Compound	Symmetry	Method	Result	expt.
C49 TiSi2	Cmcm	r²SCAN	ρ 4.07 g cm⁻³; cohesive energy E_c 5.22 eV per atom; total DOS at the Fermi energy 0.24 per eV per atom	density = 3.9 g/cm³ (C49)
VGa₂	No. 141	r²SCAN	ρ 7.19 g cm⁻³; signed distance to the hull of all other phases (positive above) 104 meV/atom; cohesive energy E_c 3.62 eV per atom; total DOS at the Fermi energy 0.38 per eV per atom	-
Cs2SiF6	Fm-3m	r²SCAN	ρ 3.86 g cm⁻³; signed distance to the hull of all other phases (positive above) -87 meV/atom; cohesive energy E_c 4.69 eV per atom	-
LaRh6ZnGe3	P-6m2	GGA-PBE	ρ 9.74 g cm⁻³; signed distance to the hull of all other phases (positive above) 74 meV/atom; cohesive energy E_c 5.22 eV per atom; total DOS at the Fermi energy 0.70 per eV per atom	-
PbInF7	P21	r2SCAN+rVV10	ρ 6.20 g cm⁻³; signed distance to the hull of all other phases (positive above) 33 meV/atom; cohesive energy E_c 3.73 eV per atom	-
mercury polonide	No. 216	r2SCAN+rVV10	ρ 8.95 g cm⁻³; cohesive energy E_c 1.62 eV per atom; total DOS at the Fermi energy 0.018 per eV per atom	HgPo (halite type, Fm-3m): density = 11.1 g/cm³
Cs₂Li₃InO₄	No. 68	r²SCAN	ρ 4.80 g cm⁻³; cohesive energy E_c 3.73 eV per atom	-
LiBaAs	No. 187	r2SCAN+rVV10	ρ 4.53 g cm⁻³; signed distance to the hull of all other phases (positive above) 44 meV/atom; cohesive energy E_c 3.45 eV per atom	-
TlCu₄Ga₃Cl₁₆	No. 21	r²SCAN	ρ 3.28 g cm⁻³; signed distance to the hull of all other phases (positive above) 59 meV/atom; cohesive energy E_c 2.96 eV per atom	-
RbBa₃(N₃)Te₃	No. 11	r²SCAN	ρ 4.43 g cm⁻³; signed distance to the hull of all other phases (positive above) 16 meV/atom; cohesive energy E_c 4.13 eV per atom	-
Rh₆BeSn₅B	No. 189	r²SCAN	ρ 9.67 g cm⁻³; signed distance to the hull of all other phases (positive above) -18 meV/atom; cohesive energy E_c 5.05 eV per atom; total DOS at the Fermi energy 0.29 per eV per atom	-
Rb₂Pt₃Tl₅	No. 166	r²SCAN	ρ 10.10 g cm⁻³; signed distance to the hull of all other phases (positive above) -17 meV/atom; cohesive energy E_c 3.13 eV per atom; total DOS at the Fermi energy 0.30 per eV per atom	-
Sc₄MgNi₂Pd₂	No. 139	BEEF-vdW	ρ 5.53 g cm⁻³; total DOS at the Fermi energy 0.76 per eV per atom	-
K2NiF4-type Sr₂FeO₄	-	r²SCAN	ρ 5.37 g cm⁻³; signed distance to the hull of all other phases (positive above) -22 meV/atom; cohesive energy E_c 5.33 eV per atom; total DOS at the Fermi energy 0.11 per eV per atom	-
rubidium hydroxide	No. 62	r²SCAN	ρ 3.38 g cm⁻³; signed distance to the hull of all other phases (positive above) 16 meV/atom	RbOH (orthorhombic): density = 3.2 g/cm³ (298 K)
NaZr₃P₄	No. 166	r²SCAN	ρ 4.36 g cm⁻³; signed distance to the hull of all other phases (positive above) 45 meV/atom; cohesive energy E_c 5.21 eV per atom; total DOS at the Fermi energy 0.26 per eV per atom	-